Calculated properties

* the reaction Ir(cyclo[CCHCHCHCH])(C2H4)2* → Ir(C2H4)2* + cyclo[CCHCHCHCH]* on Ir(100): rev-vdW-DF2 Ir-C separation at the saddle point for the dissociating bond 2.91 Å, imaginary frequency of the transition state (magnitude, rigid slab) 52 cm-1, net Bader charge of the adsorbate at the transition state -0.23 e, change in forward activation energy on including zero-point energy -0.05 eV